First-principles data

the gas-phase dissociative ionization e⁻ + HiPr-fmd → CH3CHNCHNHCH(CH3)2⁺ + CH3 + 2 e⁻ (parent molecule: N,N'-diisopropylformamidine) was studied in PBE0-D3(BJ)//ωB97X-D3(BJ), where its thermochemical threshold energy at 0 K equals 8.65 eV.
Within PBEsol (partly with r2SCAN force constants) + T-matrix and Boltzmann transport, Zn on the Si site in β-silicon nitride in No. 176 (1E20 defects/cc, defect charge -2, free-carrier scattering off) (remark: the same calculation in r2SCAN missed its lab check on dopants that give free carriers; the defect's scattering is probably a little low; this method makes the pure crystal's conductivity far too high) is found to have a mean phonon-defect scattering rate (2 THz) of 2.0 ns⁻¹, a mean phonon-defect scattering rate (3 THz) of 33 ns⁻¹, a mean phonon-defect scattering rate (4 THz) of 180 ns⁻¹, a mean phonon-defect scattering rate (6 THz) of 170 ns⁻¹, a mean phonon-defect scattering rate (8 THz) of 170 ns⁻¹ and a mean phonon-defect scattering rate (12 THz) of 130 ns⁻¹.
Within HSE, cation–anion codoped Pca2₁ Hf0.5Zr0.5O2 (V on 12.5% of cation sites, N on 6.25% of anion sites) (unstressed, one Hf14Zr14V4O60N4 special quasi-random structure, single-domain, long axis labelled 1, positive 3 along the polarization relative to the fluorite parent phase) (remark: not checked against measurements; the polar phase is strongly distorted) is found to have an elastic constant C11 of 206 GPa, an elastic constant C22 of 375 GPa, an elastic constant C33 of 344 GPa, an elastic constant C23 of 129 GPa, an elastic constant C13 of 42 GPa and an elastic constant C12 of 104 GPa.
HBr adsorbed on Si-terminated C49-TiSi2(021) (axes a < c < b) was studied in rev-vdW-DF2 (remark: this method missed its lab check; some starts fell apart, so it may be short-lived), where its adsorption energy (negative if bound) equals -0.27 eV.
Within r2SCAN+rVV10, initially bare MgO(100), after adsorbing 17.0 HF per nm² (1.41 nm² cell) (remark: a rebuilt layer, which a real surface needn't reach) is found to have a highest occupied level of the slab's upper half (relative to vacuum) of -7.76 eV and a lowest unoccupied level of the slab's upper half (relative to vacuum) of -2.23 eV.
Within RPBE, the CsCl-type RhAl(110) / N-terminated rock-salt TaN(111) (7 atomic planes) / CsCl-type RhAl(110) junction (stack listed bottom to top, 8:12:8 surface unit cells, maximum strain 2.9%, twist between close-packed rows of successive crystals 7° then 7°) (remark: the same calculation in r2SCAN missed its lab check; an idealized interface; a layer is distorted or partly rebuilt) is found to have a work of adhesion (between the TaN and the upper RhAl) of 0.58 J/m².
the gas-phase reaction La(Me-amd)3 + H2O → La(OH)(Me-amd)2 + HMe-amd (Me-amd: N,N'-dimethylacetamidinato) was studied in r2SCAN-D4//PBE0-D3(BJ) (remark: not checked against measurements; the saddle lies below the separated products; the reactants first form a complex; the barrier from the reactants' complex may be much higher), where its activation enthalpy at 298 K (one step, from separated reactants) equals -75.7 kJ/mol.
SiN(C(CH3)(NCH(CH3)2))(CH(CH3)2) adsorbed on Ni-terminated δ-Ni2Si(100) (axes b < a < c) was studied in rev-vdW-DF2 (remark: the surface itself rearranges), where its net Bader charge on the adsorbate equals 0.26 e, its work function change on adsorption (one adsorbate per 1.57 nm²) equals -1.17 eV and its highest harmonic wavenumber of the adsorbate equals 3133 cm-1.
the MoSe2 (bottom)/H-WSTe (top) bilayer with AbA BaB stacking and Te-W-S planes in ascending order (stacking listed bottom to top, anions in uppercase, layers strained to a common in-plane lattice constant) was studied in optB86b-vdW (remark: not checked against measurements), where its electrostatic potential step (vacuum above minus below) equals -1240.4 mV, its interlayer shear mode of rigid layers equals 18.7 cm-1 and its interlayer breathing mode of rigid layers equals 28.7 cm-1.
Within r2SCAN+rVV10, the initially bare NiSi(010) surface (Pnma, shortest axis b) at an adsorbed H coverage of 14.2 nm⁻² (simulation cell with a 1.13 nm² cross-section parallel to the surface) (remark: a rebuilt layer, which a real surface needn't reach; from a provisional projection; the starting surface has a lower form) is found to have a mean ICOHP of the intact back bonds to Si before the modification (surface Ni bonded to 2 H of the added atoms) of -2.15 eV and a mean ICOHP of the intact back bonds to Si after the modification (surface Ni bonded to 2 H of the added atoms) of -2.12 eV.
The reaction aniline → NHPh* + H* (by N-H scission) on bare NiAl(110) (0.92 nm² cell, gas at 10 Pa) was studied in transition-state theory on optB88-vdW//r2SCAN+rVV10 (remark: r2SCAN+rVV10 missed its lab check on sticking probabilities), where its Arrhenius activation energy of the reaction from the adsorbed state (250 °C) equals 0.87 eV, its log10 of the rate constant of the reaction from the adsorbed state in s⁻¹ (250 °C) equals 4.7, its log10 of the reverse rate constant in s⁻¹ (250 °C) equals 6.2 and its log10 of the reaction probability per collision (250 °C) equals -3.6.
An In monovacancy in bixbyite indium(III) oxide (charge +2, spin 3/2, on the In site with 6 O at a mean 2.19 Å, about C2 symmetry, nucleus: In with 5 O at 2.10 to 2.19 Å, 4.57 Å from the atom with the most spin, mean of 2 alike) was studied in r2SCAN on HSE06 geometries (remark: a lower, rearranged state exists; the state is in doubt; the ground state is unsure; the isotropic part lacks core polarization), where its isotropic ¹¹⁵In hyperfine coupling a equals -10.9 MHz and its axial ¹¹⁵In hyperfine coupling b (A∥ = a + 2b) equals 0.20 MHz.